Simulation summary

Q: What does r2SCAN+rVV10 with HSE06 band edges give for a Gd atom occupying a Ba lattice site in barium bismuth oxide Ba₄Bi₂O [I4mm] (Wyckoff site 4b, x = 0, y = 0.5, z = 0.16, growth conditions minimizing the defect formation energy) (remark: further charges may be stable)?
A: The E_form (E_F at midgap) is 0.42 eV.

Q: What does r2SCAN+rVV10 give for the LiAlSi(110)/Cu₂O(110) interface?
A: The W_sep is 1.81 J/m² and the interface dipole is -0.40 eV.

Task: estimate the r2SCAN result for Sc₂(HPO₃)₃ [P6₃/m] (at 300 kelvin).
Answer: κ_L along a 1.1 W/m·K, κ_ph ∥ b 1.1 W/m·K and lattice thermal conductivity along [001] 5.1 W/m·K

Q: What does r2SCAN + SOC give for Cr₂AlC MAX phase?
A: The orbital moment of Cr for c-axis magnetisation is -0.002 Bohr magnetons and the Cr orbital magnetic moment (spin quantization axis along [120]) is 0.003 Bohr magnetons.

Q: What does HSE06 give for a N atom occupying a Ge lattice site in calcium germanide Ca₂Ge [Pnma]?
A: The (+/0) level relative to the valence band maximum is 0.50 eV and the (+/0) level's depth below the conduction band minimum is 0.24 eV.

Task: estimate the r2SCAN+U result for KNiAl₂(PO₄)₃·2H₂O [C2/c] (at 300 kelvin).
Answer: 50% quantile of the κ_L-weighted phonon frequency distribution 71 cm-1 and 90% quantile of the κ_L-weighted phonon frequency distribution 392 cm-1

Q: What does r2SCAN + SOC give for NiPd5Cu4 [P4/mmm]?
A: The magnetocrystalline anisotropy constant is -0.043 MJ/m³ and the magnetocrystalline energy is -0.035 meV per magnetic atom.

Task: estimate the HSE06 + SOC result for hole-type charge carriers in barium zirconium fluoride BaZrF₆ [P2₁/c] (remark: The holes are so heavy that they may hop rather than move in bands, which the calculation assumes).
Answer: Seebeck coefficient at 900 K and a carrier concentration of 1e+18 cm⁻³ 876 μV/K, Seebeck coefficient at 900 K and a carrier concentration of 1e+19 cm⁻³ 678 μV/K, Seebeck coefficient at 900 K and a carrier concentration of 1e+20 cm⁻³ 479 μV/K and Seebeck coefficient at 900 K and a carrier concentration of 1e+21 cm⁻³ 282 μV/K

Task: estimate the r2SCAN result for the 189Os Mössbauer spectrum of Li4OsO5 [I4/m].
Answer: Os quadrupole coupling constant 9.73 mm/s, EFG tensor eigenvalue V_zz for Os 13.7 ×10²¹ V/m² and EFG asymmetry parameter η at the Os site 0.00

Q: What does r2SCAN give for intermetallic La₄Ir₂Pd [C2/m]?
A: The EFG tensor eigenvalue V_zz for Ir is -22.9 ×10²¹ V/m², the EFG asymmetry parameter η at the Ir site is 0.20, the magnitude of the Ir quadrupole coupling constant is 452 MHz and the frequency of the uppermost Ir NQR line is 228 MHz.

Task: estimate the r2SCAN result for intermetallic CoPt₂ [Cmcm].
Answer: Co 3d PDOS per atom integrated over occupied states 7.6, barycentre of the filled part of the Co 3d band referenced to the Fermi energy -2.86 eV, Pt 5d PDOS per atom integrated over occupied states 9.0 and barycentre of the filled part of the Pt 5d band referenced to the Fermi energy -3.65 eV

Q: What does r2SCAN+rVV10 shifted to the HSE06 gap give for CsBrF [I4/mmm]?
A: The computed energy difference ΔE (absorption onset minus band gap) is 0.47 eV.

Task: estimate the r2SCAN result for the 193Ir Mössbauer effect in lithium barium iridium oxide LiBa₃Ir₂O₉ [P6₃/mmc].
Answer: iridium quadrupole splitting Δ 2.18 mm/s, EFG tensor eigenvalue V_zz for Ir 14.0 ×10²¹ V/m² and EFG asymmetry parameter η at the Ir site 0.26

Task: estimate the r2SCAN with HSE06 band edges result for a Fe atom occupying a Ta lattice site in weberite-type Y₃TaO₇ [C222₁] (at the chemical potential limit most favorable to the defect) (remark: further charges may be stable).
Answer: E_form (E_F at midgap) -0.33 eV

Task: estimate the HSE06 + SOC result for hole-type charge carriers in hafnium rhodium boride HfRh₃B [Pm-3m].
Answer: Seebeck coefficient at 900 K and a carrier concentration of 1e+18 cm⁻³ -33 μV/K, Seebeck coefficient at 900 K and a carrier concentration of 1e+19 cm⁻³ -23 μV/K, Seebeck coefficient at 900 K and a carrier concentration of 1e+20 cm⁻³ 77 μV/K and Seebeck coefficient at 900 K and a carrier concentration of 1e+21 cm⁻³ 166 μV/K

Task: estimate the r2SCAN with HSE06 band edges result for a Cl atom occupying an O lattice site in scandium tungsten oxide Sc₆WO₁₂ [R-3] (18f site at (0.02, 0.18, 0.88), most favorable growth conditions for the defect) (remark: further charges may be stable).
Answer: formation energy at the VBM for charge state +1 -1.37 eV

Q: What does r2SCAN+rVV10 give for the mercury osmium chloride Hg₂OsCl₈ [C2/m]?
A: The magnitude of the Os quadrupole coupling constant is 177 MHz and the frequency of the uppermost Os NQR line is 89.5 MHz.

Task: estimate the HSE06 result for K3Ca2HfO6 [C2/m].
Answer: largest unsigned sphere-projected magnetic moment among oxygen sites 0.38 Bohr magnetons

Task: estimate the r2SCAN+rVV10 result for the 189Os Mössbauer spectrum of BaOs2F12 [P-1].
Answer: Os quadrupole coupling constant -1.88 mm/s, EFG tensor eigenvalue V_zz for Os -2.64 ×10²¹ V/m² and EFG asymmetry parameter η at the Os site 0.66

Task: estimate the HSE06 result for As on the In site in ordered InAs₀.₅P₀.₅ [P-4m2] (remark: further charges may be stable).
Answer: (2+/+) level relative to the valence band maximum 0.45 eV, (2+/+) level's depth below the conduction band minimum 0.44 eV, (+/0) level relative to the valence band maximum 0.74 eV and (+/0) level's depth below the conduction band minimum 0.14 eV

Task: estimate the r2SCAN result for alpha-GaPO₄ (at 600 kelvin).
Answer: four-phonon percentage of the total scattering rate of heat-carrying phonons 10 and tunnelling contribution as a percentage of thermal conductivity 18

Q: What does r2SCAN shifted to the HSE06 gap give for RbSeO2Cl [P21/m]?
A: The Abbe's number is 7.6.

Q: What does r2SCAN give for Ag₂MgSiSe₃S [Cm]?
A: The rms displacement of Si along the a axis at 298 K is 0.104 Å, the rms displacement u_rms of Si along [010] at T = 298 K is 0.106 Å, the Si c-axis RMS displacement at 298 K is 0.107 Å, the rms displacement of Se along the a axis at 298 K is 0.140 Å, the rms displacement u_rms of Se along [010] at T = 298 K is 0.129 Å and the Se c-axis RMS displacement at 298 K is 0.133 Å.

Task: estimate the HSE06 + SOC result for LaInOSe₂ [P4/nmm].
Answer: undoped c-axis Seebeck coefficient at 900 K -27 μV/K